{"compound": "CH2C(CH)OH(ads) → CH2C(CH)O(ads) + H(ads) on the Pt(111) surface", "method": "harmonic transition-state theory on RPBE//rev-vdW-DF2", "log10 of the forward rate constant in s⁻¹ (200 °C)": 5.4, "log10 of the forward rate constant in s⁻¹ (300 °C)": 6.7, "log10 of the forward rate constant in s⁻¹ (400 °C)": 7.7, "log10 of the backward rate constant in s⁻¹ (300 °C, per site at unit coverages)": 5.8}
{"compound": "appearance of Cl⁺ from gaseous TiCl3(OH) under electron impact (co-products: TiCl2(OH) + 2 e⁻)", "method": "r2SCAN-D4//ωB97X-D3(BJ)", "remark": "not checked against measurements", "thermochemical threshold energy at 0 K [eV]": 17.26}
{"compound": "an antiparallel bilayer of ZrSe2 on GaSe midway between AbbA BaC and AbbA CbA stacking", "system": "sites lettered from the bottom, anions in capitals, strained to a common lattice", "method": "optB86b-vdW", "remark": "not checked against measurements; sensitive to the choice of valence shells", "energy relative to AbbA BaC stacking [meV per unit cell]": 4.39, "interlayer spacing between the facing atomic planes [Å]": 3.219}
{"compound": "amorphous InGaZnO4 of low density (5.24 g/cm³)", "system": "Ga atom (bonded to 4 O at 1.82 to 1.90 Å), defect-free, quenched sample 7", "method": "DFT (r2SCAN)", "remark": "such values missed their lab check; a learned potential made the glass", "quadrupole coupling C_Q of ⁷¹Ga [MHz]": 20.0, "field-gradient asymmetry η": 0.66}